Simulation summary

r2SCAN+rVV10 predicts that a top Al atom (originally bonded to 2 O and 2 F) on amorphous-phase Al$_{2}$O$_{3}$, θ(F) = 7.2 nm⁻² (surface area of 1.11 nm² per cell) (remark: one patch of a glass that a learned potential made; the surface is metastable, as it has a lower form) has a Bader charge of the Al atom of 2.60 e and a length of the Al atom's shortest bond to the surface of 1.75 Å.
scalar-relativistic r2SCAN predicts that an isolated pair of neutral Na and Y atoms (lowest electronic state found, spin-unrestricted) has an expectation value of S² (1.8 Å apart) of 2.06, an expectation value of S² (2 Å apart) of 2.10, an expectation value of S² (2.2 Å apart) of 2.13, an expectation value of S² (2.4 Å apart) of 2.15, an expectation value of S² (2.6 Å apart) of 2.18 and an expectation value of S² (2.8 Å apart) of 2.19.
a collision-limit estimate on ωB97M(2)//PBE0-D3(BJ) gives the gas-phase reaction Ni(CO)3(NMe3) → Ni(CO)2(NMe3) + CO (remark: not checked against measurements) a log10 of an upper bound on the high-pressure rate constant in s⁻¹ (200 °C) of 3.3, a log10 of an upper bound on the high-pressure rate constant in s⁻¹ (300 °C) of 6.0 and a log10 of an upper bound on the high-pressure rate constant in s⁻¹ (400 °C) of 7.9.
rev-vdW-DF2 on r2SCAN+rVV10 geometries gives one triplet O2 molecule in amorphous Si$_{36}$N$_{22}$C$_{28}$H$_{54}$ (SiCN:H, [H] = 39 at.%) (at the bottleneck of one simulation cell, centered 2.04 Å from the nearest atom of the unperturbed glass, shortest guest–host contact O···H 2.20 Å) (remark: not checked against measurements; the glass is a bond-switching model; the search can miss sites where the gas takes an electron or reacts) a barrier to permeation (highest point of the easiest path through the glass, relative to the free gas) of 0.30 eV and a barrier to diffusion (highest point of the easiest path through the glass, relative to the lowest site) of 0.48 eV.